DFT results

We ran HSEsol on a sheet of Po3Bi2 in R-3m (2 layers) and found that its calculated Eg^dir is 0.564 eV.
When antimony replacing tin (SbSn) in SnZrS2Se2 in P-3m1 (1 out of 4) is calculated with mTASK (remark: doubtful: the moment doesn't fit the electron count, so bands are partly filled on this k-mesh), the calculated energy of the lowest unoccupied state relative to the highest occupied state is 0.000 eV.
When the (001) surface of CoPSe in Pbca (11.1 Å film) is calculated with HLE16, the ionization energy is 6.22 eV.
When AlZr3Hf2 in Amm2 is calculated with r2SCAN, the mean atomic volume is 21.7 A^3/atom.
We ran PBEsol on phosphorus replacing boron (PB) in YB6 in Pm-3m (1 out of 48) and found that its electronic density of states near the Fermi level (within about 0.4 eV) is 0.138 states/eV per atom.
We ran r2SCAN+D3(BJ) on a neutral S interstitial in ZrMo3S5Te3 in P3m1 (36-atom cell) and found that its electronic density of states near the Fermi level (within about 0.4 eV) is 0.213 states/eV per atom, its spin polarization ratio near the Fermi energy is 8.40 % and its maximum local spin moment is 0.300 μB.
When the (11-20) surface of AlZn3Sc4 in R-3m (11.7 Å thick film) is calculated with r2SCAN, the calculated bandgap energy is 0.00 eV.
When the (100) surface of AlCoNb in Pnma (12.1 Å thick film) is calculated with HSE06, the electronic density of states near the Fermi level (within about 0.2 eV) is 0.573 states/eV per atom.
We ran HSE12 on tungsten replacing titanium (WTi) in GaTi2C MAX phase (1 out of 16) and found that its electronic density of states near the Fermi level (within about 0.4 eV) is 0.226 states/eV per atom.
We ran optB86b-vdW on the (100) surface of PdNb2 in Fmmm (9.0 Å thick film) (remark: doubtful: it includes the strain energy of another functional's geometry) and found that its surface energy is 2.64 J/m^2.
We ran r2SCAN on neutral antisite aluminum on the platinum sublattice (AlPt) (site 1 of 2) in Al10Cu2Pt3 in I4/mmm (supercell of 30 atoms) and found that its average displacement of first-nearest-neighbor atoms away from the defect site is 0.075 angstrom and its greatest distance moved by any host atom is 0.084 angstrom.
When the (010) surface of ordered Ba0.2Sr0.8O in C2/m (7.3 Å thick film) is calculated with PBEsol, the conduction band minimum below the vacuum level is 1.19 eV.
When a neutral Au vacancy in Mg3Au2Zn in P4/mmm (24-atom cell, from the pure elements) is calculated with HSE06 (remark: doubtful: it includes the strain energy of another functional's geometry), the defect formation enthalpy ΔHf is 1.30 eV.
When Al3IrTi2 in P6_3/mmc is calculated with r2SCAN, the electronic density of states near the Fermi level (within about 0.4 eV) is 0.590 states/eV per atom, the spin polarization ratio near the Fermi energy is 15.18 % and the maximum local spin moment is 1.018 μB.
When the (11-20) surface of HfSrP2 in R3m (9.6 Å thick film) is calculated with r2SCAN+SOC (remark: doubtful: the gap is so narrow that the bands may be crossed or inverted), the calculated Eg^dir is 0.133 eV.
When the (110) surface of Zn4AgBa5 in P4/mmm (11.3 Å thick film) is calculated with PBEsol, the surface energy is 0.48 J/m^2.